Simulation summary

Compound  System  Method  Remark  Shortest Si-O bond distance [Å]  Longest Si–O bond length [Å]  Distance from surface Si to the bonded F atom of the adsorbate [Å]
(101)-oriented α-cristobalite SiO₂ with a single-silanol surface concentration of 4.9 × 10¹⁴ cm⁻²  surface Si atom (bonded to 3 O, and to F of the adsorbate; 1.8 Å below the adsorbate-free surface's top heavy atom) beside reacted PF5 (split into F4HOP (with OH from the slab, with no bond to the surface) and F (on Si)), adsorbed at a surface density of 0.61 × 10¹⁴ per cm²  r²SCAN+rVV10  other products may be lower  1.60  1.61  1.58